Calculated properties

When TaZrW$_{2}$ [P2/m] is calculated with SevenNet-0 (machine-learned potential), the Voigt–Reuss–Hill shear modulus is 17.08 GPa, the polycrystalline Young's modulus (Hill) is 49.66 GPa, the ν$_{H}$ is 0.454, the longitudinal sound velocity v$_{l}$ (polycrystalline) is 3.727 km s⁻¹, the speed of sound (shear waves, polycrystal) is 1.080 km s⁻¹ and the Debye temperature Θ$_{D}$ from the average sound velocity is 139.5 K. We ran Stillinger-Weber (force field) on ordered HgS$_{0.5}$Se$_{0.5}$ [P3m1] and found that its Voigt–Reuss–Hill shear modulus is 21.30 GPa, its polycrystalline Young's modulus (Hill) is 57.09 GPa, its elastic stiffness constant C$_{11}$ is 89.76 GPa, its elastic stiffness constant C$_{12}$ is 46.86 GPa, its elastic stiffness constant C$_{13}$ is 42.13 GPa and its elastic stiffness constant C$_{33}$ is 93.58 GPa. When ScTaO$_{4}$ [Cmmm] is calculated with MACE-MPA-0+D3(BJ) (machine-learned potential), the Voigt–Reuss–Hill shear modulus is 89.00 GPa and the polycrystalline Young's modulus (Hill) is 232.2 GPa. We ran DFT (LDA) on ordered Mg$_{0.5}$Cd$_{0.5}$Te [P3m1] and found that its Voigt–Reuss–Hill shear modulus is 12.87 GPa, its polycrystalline Young's modulus (Hill) is 35.04 GPa, its elastic stiffness constant C$_{11}$ is 60.95 GPa, its elastic stiffness constant C$_{12}$ is 35.74 GPa and its elastic stiffness constant C$_{13}$ is 29.32 GPa. When CoNiB [Fmmm] is calculated with MACE-MPA-0 (machine-learned potential), the Voigt–Reuss–Hill shear modulus is 107.8 GPa, the polycrystalline Young's modulus (Hill) is 281.7 GPa, the ν$_{H}$ is 0.306, the longitudinal sound velocity v$_{l}$ (polycrystalline) is 6.863 km s⁻¹, the speed of sound (shear waves, polycrystal) is 3.628 km s⁻¹ and the Debye temperature Θ$_{D}$ from the average sound velocity is 587.5 K. When TiVSi$_{4}$ [Amm2] is calculated with PET-MAD-S 1.6 (machine-learned potential), the Voigt–Reuss–Hill shear modulus is 98.56 GPa, the polycrystalline Young's modulus (Hill) is 239.7 GPa, the ν$_{H}$ is 0.216, the longitudinal sound velocity v$_{l}$ (polycrystalline) is 7.882 km s⁻¹, the speed of sound (shear waves, polycrystal) is 4.744 km s⁻¹ and the Debye temperature Θ$_{D}$ from the average sound velocity is 658.5 K. We ran rigid-ion Morse (force field) on cubic perovskite SrSnO$_{3}$ and found that its Voigt–Reuss–Hill shear modulus is 92.96 GPa, its polycrystalline Young's modulus (Hill) is 232.5 GPa, its elastic stiffness constant C$_{11}$ is 288.3 GPa, its elastic stiffness constant C$_{12}$ is 88.62 GPa, its elastic stiffness constant C$_{44}$ is 88.62 GPa and its ν$_{H}$ is 0.250. We ran SevenNet-l3i5 (machine-learned potential) on monoclinic BiAl3O6 [Cm] and found that its Voigt–Reuss–Hill shear modulus is 31.64 GPa, its polycrystalline Young's modulus (Hill) is 85.67 GPa, its ν$_{H}$ is 0.354, its longitudinal sound velocity v$_{l}$ (polycrystalline) is 5.153 km s⁻¹, its speed of sound (shear waves, polycrystal) is 2.451 km s⁻¹ and its Debye temperature Θ$_{D}$ from the average sound velocity is 356.9 K. We ran MACE-MPA-0 (machine-learned potential) on MgAg$_{2}$SiSe$_{4}$ [I$\bar{4}$] and found that its Voigt–Reuss–Hill shear modulus is 12.92 GPa, its polycrystalline Young's modulus (Hill) is 35.50 GPa, its elastic stiffness constant C$_{11}$ is 62.70 GPa, its elastic stiffness constant C$_{12}$ is 42.23 GPa, its elastic stiffness constant C$_{13}$ is 39.83 GPa and its elastic stiffness constant C$_{33}$ is 55.42 GPa. We ran MACE-MPA-0+D3(BJ) (machine-learned potential) on BaTi2SnO6 [P4/mmm] and found that its Voigt–Reuss–Hill shear modulus is 86.54 GPa, its polycrystalline Young's modulus (Hill) is 224.0 GPa, its elastic stiffness constant C$_{11}$ is 292.3 GPa, its elastic stiffness constant C$_{12}$ is 123.8 GPa, its elastic stiffness constant C$_{13}$ is 121.7 GPa and its elastic stiffness constant C$_{33}$ is 316.6 GPa. We ran SevenNet-l3i5 (machine-learned potential) on Cs$_{4}$F$_{2}$ICl [P4/mbm] and found that its Voigt–Reuss–Hill shear modulus is 4.06 GPa, its polycrystalline Young's modulus (Hill) is 10.92 GPa, its frequency of the highest optical mode at Γ in the computed cell is 200.7 cm-1, its total energy with respect to the P4/m-ordered phase is 9.777 meV atom⁻¹, its ν$_{H}$ is 0.346 and its longitudinal sound velocity v$_{l}$ (polycrystalline) is 2.098 km s⁻¹. We ran MACE-MPA-0 (machine-learned potential) on TiGe [F$\bar{4}$3m] (with the lattice vectors of SnGe) and found that its Voigt–Reuss–Hill shear modulus is 1.92 GPa, its polycrystalline Young's modulus (Hill) is 5.65 GPa, its elastic stiffness constant C$_{11}$ is 37.44 GPa, its elastic stiffness constant C$_{12}$ is 26.99 GPa and its elastic stiffness constant C$_{44}$ is 0.83 GPa.